Simulation summary

| Formula | Space group | Case | Method | Remark | Result |
|---|---|---|---|---|---|
| CsRbIrF$_{6}$ | P312 | - | DFT-r2SCAN | - | main component V$_{zz}$ of the EFG tensor at Ir 45.6 ×10²¹ V/m²; quadrupole asymmetry parameter for iridium 0.00; Ir quadrupolar coupling constant C$_{Q}$ (absolute value) 900 MHz; highest Ir NQR frequency 450 MHz |
| Ni3TeO8 | P2 | - | r²SCAN+U | - | per-axis rms displacement of Ni atoms from equilibrium at 298 K 0.058 Å; per-axis rms displacement of Te atoms from equilibrium at 298 K 0.051 Å; per-axis rms displacement of O atoms from equilibrium at 298 K 0.073 Å |
| WMo$_{2}$MnB$_{4}$ | Amm2 | - | r²SCAN + spin-orbit coupling | - | m$_{orb}$(W) for M ∥ b 0.003 μB; orbital moment of Mn for a-axis magnetisation 0.027 μB |
| AgGe3Te4 | Pm | - | r²SCAN+rVV10 | - | stiffness matrix element C$_{44}$ 7.6 GPa; stiffness matrix element C$_{15}$ -6.5 GPa |
| MgGa$_{4}$O$_{7}$ | C2/c | Ga self-interstitial | r²SCAN with HSE06 band edges | further charges may be stable | (3+/+) level relative to the valence band maximum 3.27 eV; (3+/+) level's depth below the conduction band minimum 1.24 eV |
| Mg$_{2}$RhIr | Cm | - | DFT-r2SCAN | - | main component V$_{zz}$ of the EFG tensor at Rh 1.52 ×10²¹ V/m²; quadrupole asymmetry parameter for rhodium 0.45; main component V$_{zz}$ of the EFG tensor at Ir -10.5 ×10²¹ V/m²; quadrupole asymmetry parameter for iridium 0.25; Ir quadrupolar coupling constant C$_{Q}$ (absolute value) 207 MHz; highest Ir NQR frequency 105 MHz |
| SnSbO$_{4}$ | Cmmm | for T = 600 K | DFT-r2SCAN | - | percent of heat-carrying phonon scattering due to four-phonon processes 13; coherence contribution to lattice thermal conductivity in percent 21 |
| Ca2Pt3AuSi4 | P-4m2 | 197Au Mössbauer spectrum | DFT-r2SCAN | - | Au quadrupole splitting 0.47 mm/s; main component V$_{zz}$ of the EFG tensor at Au 4.39 ×10²¹ V/m²; quadrupole asymmetry parameter for gold 0.00 |
| LiSc2I6 | P-1 | - | r²SCAN+rVV10 shifted to the HSE06 gap | - | α$_{dir}$(589 nm) 5.0 per μm |
| CdGa$_{4}$As$_{4}$S | R3m | valence-band holes | r²SCAN + spin-orbit coupling | The undoped crystal's own electrons and holes change the coefficient by 10 μV/K or more up to 10¹⁸ per cm³ at 900 K, and the second set's often at heavier doping and lower temperature too. Those values hang on the gap, and on giving electrons and holes the same relaxation time. r2SCAN usually makes a gap too narrow. HSE06 gives these bands a gap of 1.17 eV | peak relaxation-time-normalized power factor at 900 K with S at least 100 μV K⁻¹ in absolute value 26 ×10¹⁰ W/(m K² s) |
| AgAlSe2 | P-4m2 | - | DFT-r2SCAN | - | powder SHG coefficient 0.51 pm/V; largest nonlinear optical coefficient d with fundamental and second harmonic polarised in the same direction 0.70 pm/V; Miller's ratio 0.004 pm/V |
| LaRhPtAl$_{5}$ | Imm2 | - | DFT-r2SCAN | - | quadrupole asymmetry parameter for rhodium 0.14 |
| Ni$_{2}$Rh$_{3}$Pt$_{3}$ | Pmmm | - | r²SCAN + spin-orbit coupling | - | orbital moment of Ni for a-axis magnetisation 0.036 μB; Ni orbital moment for magnetization along the c axis 0.023 μB |
| K2Mn2Br7 | P-1 | - | r²SCAN+U+rVV10 | - | K 3p orbital occupancy per atom 6.0; potassium 3p band centre (filled states only, valence band top at zero) -12.23 eV; Mn 3d orbital occupancy per atom 5.2; manganese 3d band centre (filled states only, valence band top at zero) -3.46 eV; Br 4p orbital occupancy per atom 5.6; bromine 4p band centre (filled states only, valence band top at zero) -1.64 eV |
| ordered Ba$_{0.5}$Sr$_{0.5}$Au$_{2}$ | Immm | 197Au Mössbauer effect | DFT-r2SCAN | - | Au quadrupole splitting 2.84 mm/s; main component V$_{zz}$ of the EFG tensor at Au 26.8 ×10²¹ V/m²; quadrupole asymmetry parameter for gold 0.07 |
| NiIr2 | Immm | 193Ir Mössbauer spectrum | DFT-r2SCAN | - | Ir quadrupole splitting -0.92 mm/s; main component V$_{zz}$ of the EFG tensor at Ir -5.99 ×10²¹ V/m²; quadrupole asymmetry parameter for iridium 0.03 |